Calculated properties

Q: What does PET-OMat-S (machine-learned potential) give for ScBiO4 in #15?
A: The lowest zone-centre optic mode frequency (negative when imaginary) is 88.18 cm-1.

Q: What does MACE-MPA-0 (machine-learned potential) give for VRuFe4 in #216?
A: The Voigt–Reuss–Hill shear modulus is 93.11 GPa, the VRH Young's modulus is 236.5 GPa, the C11 is 290.2 GPa, the C12 is 112.0 GPa, the C44 is 95.89 GPa and the Voigt-Reuss-Hill Poisson ratio ν_VRH is 0.270.

Q: What does PET-OMat-S (machine-learned potential) give for Nb3Co2Ga3 in #189?
A: The C44 is 79.59 GPa, the Voigt-Reuss-Hill Poisson ratio ν_VRH is 0.353, the speed of sound (longitudinal, polycrystalline) is 5.230 km s⁻¹, the polycrystalline transverse sound velocity is 2.491 km s⁻¹ and the Debye temperature from elastic constants is 335.0 K.

Task: estimate the r²SCAN+rVV10 result for SnW2Se6 in #12.
Answer: ΔEf -0.45 eV/atom